DFT results

compound & space group & case & method & result \\
\hline
PtPdTe2Se2 & Pm & P substituting for Te (next to 2 Pd and 1 Pt), 1 in 8 & r2SCAN & cell parameter a 5.164 Å; b 3.893 Å; c lattice constant 6.746 Å; ⟨d⟩ from the doped site to its 3 NNs 2.387 Å; relative variation of the volume per atom -1.648 % \\
TaWMo & - & (100)-cut slab, ~8 Å thick, indexed on the ordered crystal's axes & PBEsol & cell parameter a 4.538 Å; b 13.41 Å; mean distance to the closest neighbouring atom 2.603 Å; z_max − z_min of the atomic positions 6.339 Å \\
WSTe & #187 & Bi at the Te position, on 1 of 8 sublattice sites & PBE+D3(BJ) & cell parameter a 3.287 Å; c lattice constant 13.10 Å; ⟨d⟩ from the doped site to its 3 NNs 2.872 Å; relative variation of the volume per atom -0.086 % \\
PtAsCu6 & #225 & Cd at the Pt position, on 1 of 4 sublattice sites & PBE & cell parameter a 7.518 Å; ⟨d⟩ from the doped site to its 12 NNs 2.696 Å; relative variation of the volume per atom 1.263 % \\